First-principles data

When SiH$_{3}$SiH$_{2}$* on Si-precovered Ni-terminated δ-Ni$_{2}$Si(100) (cell axes ordered b < a < c, 13.4 Si per nm²) (1.05 nm² of surface per periodic cell) is calculated with rev-vdW-DF2 (remark: the surface itself rearranges), the shortest Si-Si bond length at the adsorbate/surface interface is 2.35 Å, the r$_{max}$(Si–H), adsorbate-internal bonds is 1.50 Å and the Si–Si bond distance in the adsorbate is 2.35 Å.